When AlTlLi₂Se₄ (space group I4̄, no. 82) is calculated with PET-OMAD-S (machine-learned potential), the cell volume per atom is 24.8 Å^3/atom.
We ran DFT (LDA) on SnTiO₄ (space group I4̄m2, no. 119) and found that its cell volume per atom is 12.3 Å^3/atom.